Calculated properties

Calculations on MoFeSi (F-43m) (at 300 K) with DFT (r2SCAN) yield a lattice thermal conductivity κL of 39 W/m·K, a lattice thermal conductivity κ_pure of isotopically pure material of 44 W/m·K, a lattice thermal conductivity of a polycrystal with 100 nm grains of 21 W/m·K, a lattice contribution to the thermal diffusivity of 15 mm²/s, a ρc_v of 2.55 MJ/(m³ K) and a heat-capacity-weighted anharmonic linewidth-to-frequency ratio in percent of 0.35.
Calculations on monoclinic BaMn(PO₄)₂ (C2/m) (at a temperature of 600 K) with r2SCAN+U yield a lattice thermal conductivity κL of 1.8 W/m·K, a lattice thermal conductivity κ_pure of isotopically pure material of 1.8 W/m·K, a lattice thermal conductivity of a polycrystal with 100 nm grains of 1.7 W/m·K, a lattice contribution to the thermal diffusivity of 0.66 mm²/s, a ρc_v of 2.75 MJ/(m³ K) and a heat-capacity-weighted anharmonic linewidth-to-frequency ratio in percent of 5.1.
Calculations on rhombohedral InCr₂VO₆ (R3) (at a temperature of 300 K) with r2SCAN+U yield a lattice thermal conductivity κL of 12 W/m·K, a lattice thermal conductivity κ_pure of isotopically pure material of 12 W/m·K, a lattice thermal conductivity of a polycrystal with 100 nm grains of 6.0 W/m·K, a lattice contribution to the thermal diffusivity of 4.1 mm²/s, a ρc_v of 2.94 MJ/(m³ K) and a heat-capacity-weighted anharmonic linewidth-to-frequency ratio in percent of 1.3.
Calculations on Ga2AlCrS6 (C2/c) (at 600 K) with DFT (r2SCAN) yield a lattice thermal conductivity κL of 3.1 W/m·K, a lattice thermal conductivity κ_pure of isotopically pure material of 3.1 W/m·K, a lattice thermal conductivity of a polycrystal with 100 nm grains of 1.9 W/m·K, a lattice contribution to the thermal diffusivity of 1.4 mm²/s, a ρc_v of 2.12 MJ/(m³ K) and a heat-capacity-weighted anharmonic linewidth-to-frequency ratio in percent of 4.9.
Calculations on monoclinic KCr₃S₅ (C2/m) (at a temperature of 300 K) with DFT (r2SCAN) yield a phonon thermal conductivity along the a axis of 2.6 W/m·K, a LTC along the b-axis of 11 W/m·K and a κph ∥ c of 4.8 W/m·K.
Calculations on tetragonal InAlSb₂ (I-42d) (at a temperature of 600 K) with r2SCAN+rVV10 yield a lattice thermal conductivity κL of 6.3 W/m·K, a lattice thermal conductivity κ_pure of isotopically pure material of 6.3 W/m·K, a lattice thermal conductivity of a polycrystal with 100 nm grains of 2.5 W/m·K, a lattice contribution to the thermal diffusivity of 4.9 mm²/s, a ρc_v of 1.29 MJ/(m³ K) and a heat-capacity-weighted anharmonic linewidth-to-frequency ratio in percent of 1.6.
Calculations on orthorhombic CaMg₂Ti₂O₇ (Cmc2₁) (at a temperature of 300 K) with DFT (r2SCAN) yield a lattice thermal conductivity κL of 4.1 W/m·K, a lattice thermal conductivity κ_pure of isotopically pure material of 4.1 W/m·K, a lattice thermal conductivity of a polycrystal with 100 nm grains of 3.3 W/m·K, a lattice contribution to the thermal diffusivity of 1.4 mm²/s, a ρc_v of 2.96 MJ/(m³ K) and a heat-capacity-weighted anharmonic linewidth-to-frequency ratio in percent of 3.3.
With r2SCAN+rVV10, we obtain for monoclinic FeTa₂S₆ (Cm) (at a temperature of 600 K) a phonon thermal conductivity along the a axis of 15 W/m·K, a LTC along the b-axis of 15 W/m·K and a κph ∥ c of 2.7 W/m·K.
With DFT (r2SCAN), we obtain for monoclinic Mg₄NF₅ (C2/m) (at a temperature of 300 K) a phonon thermal conductivity along the a axis of 2.0 W/m·K, a LTC along the b-axis of 4.4 W/m·K and a κph ∥ c of 1.7 W/m·K.
With r2SCAN+rVV10, we obtain for rhombohedral CoPt₃O₈ (R-3m) (at a temperature of 600 K) a phonon thermal conductivity along the a axis of 55 W/m·K, a LTC along the b-axis of 55 W/m·K and a κph ∥ c of 2.4 W/m·K.
Calculations on rhombohedral Rb₂Zr(IO₃)₆ (R-3) (at a temperature of 600 K) with DFT (r2SCAN) yield a phonon thermal conductivity along the a axis of 0.85 W/m·K, a LTC along the b-axis of 0.85 W/m·K and a κph ∥ c of 0.81 W/m·K.
Calculations on orthorhombic TlCoUS₃ (Cmcm) (at a temperature of 300 K) with DFT (r2SCAN) yield a lattice thermal conductivity κL of 0.98 W/m·K, a lattice thermal conductivity κ_pure of isotopically pure material of 0.99 W/m·K, a lattice thermal conductivity of a polycrystal with 100 nm grains of 0.90 W/m·K, a lattice contribution to the thermal diffusivity of 0.61 mm²/s, a ρc_v of 1.62 MJ/(m³ K) and a heat-capacity-weighted anharmonic linewidth-to-frequency ratio in percent of 6.8.
With DFT (r2SCAN), we obtain for orthorhombic Mg₂CrN₃ (Cmc2₁) (at a temperature of 300 K) a phonon thermal conductivity along the a axis of 24 W/m·K, a LTC along the b-axis of 27 W/m·K and a κph ∥ c of 28 W/m·K.
With r2SCAN+rVV10, we obtain for InTe (P-6m2) (at 600 K) a lattice thermal conductivity κL of 2.2 W/m·K, a lattice thermal conductivity κ_pure of isotopically pure material of 2.2 W/m·K, a lattice thermal conductivity of a polycrystal with 100 nm grains of 1.5 W/m·K, a lattice contribution to the thermal diffusivity of 1.9 mm²/s, a ρc_v of 1.15 MJ/(m³ K) and a heat-capacity-weighted anharmonic linewidth-to-frequency ratio in percent of 2.8.
With DFT (r2SCAN), we obtain for hexagonal BaYGe₄N₇ (P6₃mc) (at a temperature of 600 K) a phonon thermal conductivity along the a axis of 3.4 W/m·K, a LTC along the b-axis of 3.4 W/m·K and a κph ∥ c of 3.6 W/m·K.
Calculations on 2H-AgFeO₂ (P6₃/mmc) (at a temperature of 600 K) with r2SCAN+U yield a lattice thermal conductivity κL of 8.9 W/m·K, a lattice thermal conductivity κ_pure of isotopically pure material of 9.0 W/m·K, a lattice thermal conductivity of a polycrystal with 100 nm grains of 6.7 W/m·K, a lattice contribution to the thermal diffusivity of 2.9 mm²/s, a ρc_v of 3.13 MJ/(m³ K) and a heat-capacity-weighted anharmonic linewidth-to-frequency ratio in percent of 4.3.